compound	space group	system	theory	result
PbZnTe2	P-6m2	-	PBE+D3(BJ)	lattice constant a 4.318 Å; lattice constant c 17.88 Å; density 6.071 g/cm³; mean distance to the nearest neighbour 2.782 Å; shortest distance from Te to its first shell of neighbours 2.557 Å; longest distance from Te to its first shell of neighbours 3.006 Å
TiW	Cmmm	+1% (010) biaxial strain	DFT-PBE	lowest optical phonon at the zone centre (negative if imaginary) 143.6 cm⁻¹
Si2CGe	P-4m2	-	DFT-PBE	energy of formation 0.30 eV per atom
NaCl-type lutetium nitride	-	-	DFT-PBEsol	density of states within about 0.2 eV of the Fermi level 0.045 states/eV per atom
ZrSiC2	Cm	uniaxial strain ε = -1% along [001]	DFT-PBE	volume 12.2 Å³ per atom
Na2ClBr	P4/mmm	-	DFT-PBE	volume 23.7 Å³ per atom
AgAl2S4	I4/mmm	with the lattice vectors of AgIn2S4	DFT-PBE	calculated band gap 0.00 eV
Zn4Te3Se	Pm-3m	-	DFT-PBEsol	volume 21.7 Å³ per atom
WS3 (tungsten trisulfide)	P4/ncc	under an applied pressure of 3 GPa	hybrid DFT (HSE06)	calculated smallest direct gap 1.529 eV
TiW2NbC4	Pmm2	-	DFT-PBEsol	density 10.88 g/cm³; mean distance to the nearest neighbour 2.177 Å; lattice constant a 2.947 Å; lattice constant b 5.615 Å; lattice constant c 5.131 Å; mean distance from the Ti site to its 6 nearest neighbours 2.234 Å
Na5LiSe6	P-62m	uniaxial strain ε = -0.8% along [001]	DFT (LDA)	density of states within about 0.4 eV of the Fermi level 0.315 states/eV per atom
TiTa2NbC4	Cm	-1.5% (010) biaxial strain	DFT-PBEsol	density of states within about 0.2 eV of the Fermi level 0.311 states/eV per atom; energy relative to the unstrained cell 10.92 meV/atom; mean in-plane stress, positive in tension -10.69 GPa
GaAl2BAs4	Pmm2	-	DFT (LDA)	mean electron mass 0.42 electron masses
MoGeSi	Fdd2	-	DFT (r2SCAN)	volume 14.2 Å³ per atom
La2NiLiSb4	P-4m2	(100) biaxial strain, ε_∥ = +2%, ε_⊥ = 0	revPBE	density of states within about 0.2 eV of the Fermi level 0.446 states/eV per atom
CoNi3V8	Pm-3m	-	revPBE	net moment 0.10 μB per atom